First-principles data

When Mo4S4Se3Te (Pm) is calculated with rev-vdW-DF2, the bulk elastic modulus is 52 GPa.
We ran PET-OMat-S (machine-learned potential) on Y$_2$Al$_4$InGaN$_8$ (C2/m) and found that its bulk elastic modulus is 188 GPa.
When MgCdZn3O5 (Cm) is calculated with MACE-MPA-0 (machine-learned potential), the bulk elastic modulus is 113 GPa.
When GaB$_2$Al$_3$As$_6$ (P31m) is calculated with SevenNet-0 (machine-learned potential), the bulk elastic modulus is 74 GPa.